According to HSE06+D3, InGaSTe (R3m, #160) has a theoretical smallest direct gap of 1.430 eV and a hole mass (harmonic mean over directions) of 0.351 m_e.
At the r2SCAN+rVV10 level, Fe$_{3}$PtN (R$\bar{3}$m, #166) shows a density of states within about 0.4 eV of the Fermi level of 0.677 states/eV per atom, a spin polarisation near the Fermi level of -74.22 % and a largest spin moment on one atom of 2.750 μB.
According to DFT-HSE06, ilmenite FeTiO$_{3}$ has a theoretical band gap of 1.90 eV.
According to DFT (LDA), $\mathrm{Ge_{Ti}}$ in TiCu$_{2}$Al (Fm$\bar{3}$m, #225) (1 in 8) (remark: doubtful: it includes the strain energy of another functional's geometry) has a substitution energy of 1.53 eV.